Simulation summary

PbHfS3 (Pnma, No. 62) by HSE06 -> theoretical band gap 1.73 eV
YMgTl (F-43m) by HSE06 -> theoretical band gap 0.54 eV
CsAu3S2 (P-3m1) by G0W0 with spin-orbit coupling -> theoretical band gap 2.97 eV
Fe2Co2Ni (R-3m, No. 166) by r²SCAN -> theoretical band gap 0.00 eV